a-InGaZnO4 cooled at a rate of 270 × 10¹² K/s, O atom (bonded to 1 In, 1 Ga and 1 Zn; 1.53 Å from the defect) at interstitial H (charge +1; as a hydroxyl; nearest metals In at 2.4 Å, In at 2.6 Å, Zn at 2.8 Å, Zn at 2.8 Å and Ga at 2.8 Å)
functional: HSE06 on r²SCAN geometries
remark: such values missed their lab check; a learned potential made the glass
quadrupole coupling C_Q of ¹⁷O: 2.08 MHz

amorphous In-Ga-Zn oxide (In:Ga:Zn = 1:1:2), O atom (bonded to 2 In and 1 Ga at 1.86 to 2.13 Å), defect-free, quenched sample 2
functional: r2SCAN
remark: such values missed their lab check; a learned potential made the glass
quadrupole coupling C_Q of ¹⁷O: 5.67 MHz
field-gradient asymmetry η: 0.40

amorphous In-Ga-Zn oxide (In:Ga:Zn = 1:3:2), O atom (bonded to 1 In and 2 Ga; 2.69 Å from the defect) at interstitial H (charge -1; as a hydroxyl; nearest metals Zn at 2.5 Å, In at 2.7 Å, Ga at 2.8 Å, In at 2.8 Å and In at 3.0 Å)
functional: r2SCAN
remark: such values missed their lab check; a learned potential made the glass; metals trap two of the electrons, and in HSE06 such forms are almost never as stable as charge +1; includes a lasting rearrangement of the glass
quadrupole coupling C_Q of ¹⁷O: 4.18 MHz
field-gradient asymmetry η: 0.60

amorphous multicomponent oxide with In, Ga and Zn cations in a mole ratio of 3:2:1, O atom (bonded to 3 In and 1 Ga; 3.64 Å from the defect) at an O vacancy (charge 0; the missing O was bonded to 2 In and 2 Ga; nearest metals In at 1.9 Å, Ga at 2.2 Å, In at 2.3 Å, Ga at 2.4 Å and In at 2.9 Å)
functional: LAK on r²SCAN geometries
remark: such values missed their lab check; a learned potential made the glass; the sign means little, as η is near 1
quadrupole coupling C_Q of ¹⁷O: -3.09 MHz

amorphous In-Ga oxide (In:Ga = 1:1), O atom (bonded to 1 In and 2 Ga; to 2 In and 2 Ga without the defect; 3.35 Å from the defect) at an O vacancy holding two H (charge +2; as one H on metal and a hydroxyl; the missing O was bonded to 2 In and 1 Ga; nearest metals Ga at 1.9 Å, In at 2.3 Å, In at 2.3 Å, Ga at 3.6 Å and In at 3.7 Å)
functional: HSE06 on r²SCAN geometries
remark: such values missed their lab check; a learned potential made the glass
quadrupole coupling C_Q of ¹⁷O: 4.74 MHz

amorphous multicomponent oxide with In, Ga and Zn cations in a mole ratio of 4:2:3, O atom (bonded to 3 In and 1 Ga at 1.95 to 2.21 Å), no defects, quench #5
functional: r2SCAN
remark: such values missed their lab check; a learned potential made the glass
quadrupole coupling C_Q of ¹⁷O: -2.40 MHz
field-gradient asymmetry η: 0.53

amorphous indium-zinc oxide (1:5 In:Zn), O atom (bonded to 1 In and 3 Zn; 3.15 Å from the defect) at interstitial H (charge -1; as H on metal; nearest metals Zn at 1.6 Å, Zn at 1.7 Å, Zn at 2.4 Å, Zn at 2.6 Å and Zn at 3.1 Å)
functional: LAK on r²SCAN geometries
remark: such values missed their lab check; a learned potential made the glass; usually not the lowest form at this charge
quadrupole coupling C_Q of ¹⁷O: 2.12 MHz

amorphous In-Ga oxide (In:Ga = 3:1), O atom (bonded to 3 In and 1 Ga; to 2 In and 1 Ga without the defect; 3.55 Å from the defect) at interstitial H (charge +1; as a hydroxyl; nearest metals In at 2.5 Å, In at 2.7 Å, In at 2.7 Å, In at 2.9 Å and In at 3.2 Å)
functional: r2SCAN
remark: such values missed their lab check; a learned potential made the glass
quadrupole coupling C_Q of ¹⁷O: 4.49 MHz
field-gradient asymmetry η: 0.33

amorphous multicomponent oxide with In, Ga and Zn cations in a mole ratio of 1:1:4, O atom (bonded to 1 In, 1 Ga and 1 Zn; 2.91 Å from the defect) at interstitial H (charge -1; as H on metal; nearest metals Ga at 1.5 Å, Ga at 2.3 Å, Zn at 2.5 Å, Zn at 3.0 Å and Ga at 3.1 Å)
functional: HSE06 on r²SCAN geometries
remark: such values missed their lab check; a learned potential made the glass; usually not the lowest form at this charge
quadrupole coupling C_Q of ¹⁷O: 6.04 MHz

amorphous In-Ga-Zn oxide (In:Ga:Zn = 1:2:1), O atom (neighbours Ga at 1.93 Å (which has 4 O), Ga at 2.02 Å (4 O), Zn at 2.07 Å (5 O), In at 2.30 Å (5 O); 2.9 Å from the defect) at an O vacancy (charge +2; the missing O was bonded to 2 Ga and 1 Zn; nearest metals Zn at 2.2 Å, Ga at 2.3 Å, Ga at 2.6 Å, Zn at 3.3 Å and Zn at 3.5 Å)
functional: HSE06 on r²SCAN geometries
remark: such values missed their lab check; a learned potential made the glass
quadrupole coupling C_Q of ¹⁷O: 3.55 MHz
field-gradient asymmetry η: 0.40

amorphous multicomponent oxide with In, Ga and Zn cations in a mole ratio of 2:2:1, O atom (bonded to 1 In, 1 Ga and 1 Zn; 2.89 Å from the defect) at interstitial H (charge +1; as a hydroxyl; nearest metals Ga at 2.4 Å, In at 2.5 Å, Ga at 2.7 Å, Ga at 2.8 Å and In at 3.2 Å)
functional: HSE06 on r²SCAN geometries
remark: such values missed their lab check; a learned potential made the glass; the sign means little, as η is near 1
quadrupole coupling C_Q of ¹⁷O: 4.83 MHz

amorphous In-Ga-Zn oxide (In:Ga:Zn = 2:1:1), O atom (bonded to 1 In, 1 Ga and 1 Zn; 3.95 Å from the defect) at interstitial H (charge -1; as H on metal; nearest metals Zn at 1.6 Å, Ga at 1.8 Å, In at 3.0 Å, In at 3.2 Å and Zn at 3.3 Å)
functional: HSE06 on r²SCAN geometries
remark: such values missed their lab check; a learned potential made the glass; usually not the lowest form at this charge; the sign means little, as η is near 1
quadrupole coupling C_Q of ¹⁷O: -5.26 MHz

amorphous indium-zinc oxide (1:1 In:Zn), O atom (bonded to 3 In and 1 Zn; 3.31 Å from the defect) at an O vacancy holding one H (charge +1; as H on metal; the missing O was bonded to 4 In; nearest metals In at 2.1 Å, In at 2.2 Å, In at 2.8 Å, Zn at 3.2 Å and In at 3.2 Å)
functional: LAK on r²SCAN geometries
remark: such values missed their lab check; a learned potential made the glass; includes a lasting rearrangement of the glass
quadrupole coupling C_Q of ¹⁷O: 2.21 MHz

amorphous-phase Ga2O3, O atom (bonded to 3 Ga; to 4 Ga without the defect; 2.68 Å from the defect) at interstitial H (charge -1; as a hydroxyl; nearest metals Ga at 2.4 Å, Ga at 2.5 Å, Ga at 2.5 Å, Ga at 2.6 Å and Ga at 2.7 Å)
functional: LAK on r²SCAN geometries
remark: such values missed their lab check; a learned potential made the glass; metals trap two of the electrons, and in HSE06 such forms are almost never as stable as charge +1; includes a lasting rearrangement of the glass
quadrupole coupling C_Q of ¹⁷O: 4.29 MHz

amorphous multicomponent oxide with In, Ga and Zn cations in a mole ratio of 2:1:2, O atom (bonded to 3 In and 1 Zn; 3.51 Å from the defect) at interstitial H (charge -1; as a hydroxyl; nearest metals Zn at 2.3 Å, Zn at 2.4 Å, In at 2.5 Å, In at 2.7 Å and In at 3.3 Å)
functional: HSE06 on r²SCAN geometries
remark: such values missed their lab check; a learned potential made the glass; metals trap two of the electrons, and in HSE06 such forms are almost never as stable as charge +1; includes a lasting rearrangement of the glass
quadrupole coupling C_Q of ¹⁷O: -3.12 MHz

amorphous multicomponent oxide with In, Ga and Zn cations in a mole ratio of 10:1:1, O atom (bonded to 3 In and 1 Zn; 3.35 Å from the defect) at an O vacancy holding two H (charge 0; as two H on metals; the missing O was bonded to 3 In and 1 Zn; nearest metals In at 2.1 Å, In at 2.2 Å, Zn at 2.3 Å, In at 3.1 Å and In at 3.2 Å)
functional: LAK on r²SCAN geometries
remark: such values missed their lab check; a learned potential made the glass
quadrupole coupling C_Q of ¹⁷O: 1.81 MHz